First-principles data

With r2SCAN meta-GGA, we obtain for yttrium at the lanthanum position (Y(La)) (next to 4 Pd and 8 Si) in La2PdSi3 [Fmmm] (1 in every 8 substituted) a length of lattice vector a of 8.311 Å, a lattice parameter b of 8.766 Å, a unit cell dimension c of 14.34 Å, an average bond length at the dopant site (12 nearest neighbors) of 3.215 Å and a volume change per atom of -1.326 %. With r2SCAN meta-GGA, we obtain for S substituting for N (site 3 of 4) in Hf7ZrN8 [P-1] (1 in 16) a length of lattice vector a of 3.234 Å, a lattice parameter b of 7.233 Å, a unit cell dimension c of 8.580 Å, an average bond length at the dopant site (6 nearest neighbors) of 2.471 Å and a volume change per atom of 2.987 %. With r2SCAN meta-GGA, we obtain for nickel at the copper position (Ni(Cu)) in YCuW2O8 [P2/c] (1 in every 4 substituted) a length of lattice vector a of 4.989 Å, a lattice parameter b of 5.876 Å, a unit cell dimension c of 10.89 Å, an average bond length at the dopant site (4 nearest neighbors) of 2.083 Å and a volume change per atom of -0.419 %. With r2SCAN meta-GGA, we obtain for tellurium at the boron position (Te(B)) (site 2 of 3) in hP12-tungsten diboride [P63/mmc] (1 in every 32 substituted) a length of lattice vector a of 3.005 Å, a unit cell dimension c of 15.01 Å, an average bond length at the dopant site (3 nearest neighbors) of 2.292 Å and a volume change per atom of 6.559 %. Calculations on aluminum at the mercury position (Al(Hg)) in HgZn4SeTe4 [R3m] (1 in every 4 substituted) with r2SCAN meta-GGA yield a length of lattice vector a of 4.312 Å, a unit cell dimension c of 53.21 Å, an average bond length at the dopant site (4 nearest neighbors) of 2.635 Å and a volume change per atom of -0.373 %. With r2SCAN meta-GGA, we obtain for CuIn3P2Te2 [P-4m2] a length of lattice vector a of 4.286 Å and a unit cell dimension c of 12.17 Å. With HSE06 hybrid DFT, we obtain for CsTaP2O8 [C2/m] a length of lattice vector a of 8.862 Å, a lattice parameter b of 5.225 Å, a unit cell dimension c of 9.009 Å, a ρ of 4.013 g cm⁻³, a mean nearest-neighbour distance of 1.694 Å and a β (conventional cell) of 92.16 °. Calculations on tantalum at the titanium position (Ta(Ti)) in TiWCoPt [Pmmm] (1 in every 8 substituted) with r2SCAN meta-GGA yield a length of lattice vector a of 3.690 Å, a lattice parameter b of 3.874 Å, a unit cell dimension c of 3.937 Å, an average bond length at the dopant site (12 nearest neighbors) of 2.727 Å and a volume change per atom of 0.545 %. With r2SCAN meta-GGA, we obtain for a substitutional silver atom (Ag(Si)) (site 1 of 3) in open-framework silicon (Si24) (doped with 8.33% silver) a length of lattice vector a of 3.779 Å, a lattice parameter b of 10.56 Å, a unit cell dimension c of 13.18 Å, an average bond length at the dopant site (4 nearest neighbors) of 2.552 Å and a volume change per atom of 0.764 %. With HSE06 hybrid DFT, we obtain for cubic silver tantalate a length of lattice vector a of 3.957 Å, a ρ of 9.025 g cm⁻³, a mean nearest-neighbour distance of 2.143 Å and a mean separation ⟨d⟩ between tantalum and its 6 closest neighbors of 1.979 Å. Experiment gives AgTaO3 (perovskite type) a density of 9.244 g/cm³ (X-ray cell volume). With r2SCAN meta-GGA, we obtain for Na3Ba3SbBi2 [P31m] a length of lattice vector a of 8.630 Å and a unit cell dimension c of 5.121 Å. Calculations on RhPd2Cu5 [Fmmm] with r2SCAN meta-GGA yield a length of lattice vector a of 5.451 Å, a lattice parameter b of 5.452 Å and a unit cell dimension c of 13.70 Å. Calculations on germanium at the aluminum position (Ge(Al)) (site 3 of 3) in Au8Al3 [R-3c] (1 in every 12 substituted) with r2SCAN meta-GGA yield a length of lattice vector a of 7.792 Å, a unit cell dimension c of 42.33 Å, an average bond length at the dopant site (10 nearest neighbors) of 2.837 Å and a volume change per atom of 0.642 %. With r2SCAN+rVV10, we obtain for bromine at the sulfur position (Br(S)) in sulphotsumoite (Bi3Te2S) (1 in every 6 substituted) a length of lattice vector a of 4.371 Å, a unit cell dimension c of 23.66 Å, an average bond length at the dopant site (3 nearest neighbors) of 3.086 Å and a volume change per atom of 1.653 %. Calculations on phosphorus at the sulfur position (P(S)) (site 2 of 6) in ordered WS1.5Te0.5 [P3m1] (1 in every 18 substituted) with r2SCAN+D3(BJ) yield a length of lattice vector a of 3.262 Å, a unit cell dimension c of 25.27 Å, an average bond length at the dopant site (3 nearest neighbors) of 2.430 Å and a volume change per atom of -0.865 %. Calculations on gadolinium at the molybdenum position (Gd(Mo)) (site 1 of 2) in MoN (molybdenum mononitride) [P63/mmc] (1 in every 16 substituted) with GGA-PBEsol yield a length of lattice vector a of 2.854 Å, a unit cell dimension c of 11.38 Å, an average bond length at the dopant site (6 nearest neighbors) of 2.312 Å and a volume change per atom of 2.272 %. Calculations on Y8Sb3Te4S [R-3m] with r2SCAN meta-GGA yield a length of lattice vector a of 8.619 Å and a unit cell dimension c of 21.33 Å. Calculations on TiPt3S8 [P-3m1] with r2SCAN+D3(BJ) yield a length of lattice vector a of 3.517 Å and a unit cell dimension c of 21.23 Å. Calculations on niobium at the molybdenum position (Nb(Mo)) in ordered W0.75Mo0.25 [C2/m] (1 in every 8 substituted) with r2SCAN meta-GGA yield a length of lattice vector a of 10.50 Å, a lattice parameter b of 8.961 Å, a unit cell dimension c of 2.747 Å, an average bond length at the dopant site (8 nearest neighbors) of 2.760 Å and a volume change per atom of 0.388 %. Calculations on Cu2Al2S3Se [C2] with r2SCAN meta-GGA yield a length of lattice vector a of 11.87 Å, a lattice parameter b of 5.366 Å and a unit cell dimension c of 5.371 Å. With r2SCAN meta-GGA, we obtain for zinc at the gallium position (Zn(Ga)) in InGaWO6 [P-421m] (1 in every 4 substituted) a length of lattice vector a of 4.711 Å, a unit cell dimension c of 9.268 Å, an average bond length at the dopant site (6 nearest neighbors) of 2.080 Å and a volume change per atom of 1.067 %. Calculations on gold at the silver position (Au(Ag)) in stannite-type silver zinc tin sulfide (1 in every 8 substituted) with r2SCAN meta-GGA yield a length of lattice vector a of 5.481 Å, a unit cell dimension c of 12.20 Å, an average bond length at the dopant site (4 nearest neighbors) of 2.674 Å and a volume change per atom of 0.048 %. With GGA-PBEsol, we obtain for BaAgSn [P213] a length of lattice vector a of 7.258 Å, a ρ of 6.322 g cm⁻³, a mean nearest-neighbour distance of 2.950 Å and a minimum distance between any two atoms of 2.654 Å. Calculations on LiScI4 [C2/m] with r2SCAN+D3(BJ) yield a length of lattice vector a of 15.43 Å, a lattice parameter b of 4.159 Å and a unit cell dimension c of 7.222 Å. Calculations on chlorine at the sulfur position (Cl(S)) in HfSn3S2Se6 [P2/m] (1 in every 4 substituted) with r2SCAN+D3(BJ) yield a length of lattice vector a of 6.608 Å, a lattice parameter b of 3.784 Å, a unit cell dimension c of 12.23 Å, an average bond length at the dopant site (3 nearest neighbors) of 2.785 Å and a volume change per atom of 0.491 %. Calculations on sulfur at the oxygen position (S(O)) (site 1 of 2) in YGe2TaO8 [I-4m2] (doped with 3.12% sulfur) with GGA-PBEsol yield a length of lattice vector a of 6.809 Å, a unit cell dimension c of 6.239 Å, an average distance from the dopant site to its nearest neighbor of 2.104 Å and a volume change per atom of 1.785 %. With r2SCAN meta-GGA, we obtain for Sn3Ge7Si2 [Cm] a length of lattice vector a of 13.76 Å, a lattice parameter b of 4.138 Å and a unit cell dimension c of 11.73 Å. Calculations on molybdenum at the manganese position (Mo(Mn)) (next to 1 Fe, 1 Mn, 8 Ni and 2 Pt) in Mn2Fe3Pt3Ni8 [Pm] (1 in every 4 substituted) with GGA-PBEsol yield a length of lattice vector a of 4.422 Å, a lattice parameter b of 5.141 Å, a unit cell dimension c of 8.510 Å, an average bond length at the dopant site (12 nearest neighbors) of 2.560 Å and a volume change per atom of 0.415 %. Calculations on cobalt at the ruthenium position (Co(Ru)) in MnRuNiAl [F-43m] (1 in every 8 substituted) with r2SCAN meta-GGA yield a length of lattice vector a of 5.858 Å, an average bond length at the dopant site (8 nearest neighbors) of 2.497 Å and a volume change per atom of -0.858 %. Calculations on aluminum at the zinc position (Al(Zn)) in K2ZnGe2O6 [C2221] (1 in every 4 substituted) with r2SCAN meta-GGA yield a length of lattice vector a of 6.463 Å, a lattice parameter b of 9.702 Å, a unit cell dimension c of 10.87 Å, an average bond length at the dopant site (4 nearest neighbors) of 1.773 Å and a volume change per atom of 0.723 %. Calculations on Li3PdGa2Al3 [P-62m] with r2SCAN meta-GGA yield a length of lattice vector a of 7.383 Å, a unit cell dimension c of 2.928 Å, a ρ of 4.177 g cm⁻³, a mean nearest-neighbour distance of 2.649 Å and a mean separation ⟨d⟩ between palladium and its 11 closest neighbors of 2.690 Å. With r2SCAN meta-GGA, we obtain for Si substituting for Al in Ti3ZnAl2 [P4/mmm] (1 in 18) a length of lattice vector a of 2.792 Å, a unit cell dimension c of 12.06 Å, an average bond length at the dopant site (12 nearest neighbors) of 2.794 Å and a volume change per atom of -0.467 %.